Computed values

| Crystal | System | Method | Bond distance of the new P-Si bond in the product state [Å] | Bond distance of the new H-Si bond in the product state [Å] |
|---|---|---|---|---|
| otherwise H-passivated Si(001)-2×1 surface | reaction PH2C(CH3)3(g) → PHC(CH3)3* + H* (dissociative adsorption) at the two atoms of one dimer (bare Si and bare Si), cell cross-section 2.36 nm² parallel to the surface | r2SCAN+rVV10 | 2.26 | 1.49 |
| clean Ge(001)-(2×1) with its surface layer replaced by Si | reaction PH3(g) → PH2* + H* (dissociative adsorption) at the two atoms of one dimer (bare Si and bare Si), cell cross-section 2.56 nm² parallel to the surface | r2SCAN+rVV10 | 2.27 | 1.49 |